| Crystal | Space group | System | Method | Result |
|---|---|---|---|---|
| thortveitite-type In2Si2O7 | - | - | r2SCANh | calculated width of the largest electronic gap close to E_F 4.533 eV; calculated energy gap between occupied and unoccupied states 4.533 eV |
| Ti2CuAl3 | #194 | (10-10) surface, 8.9 Å thick film | EAM (force field) | specific surface energy 1.1 J/m2 |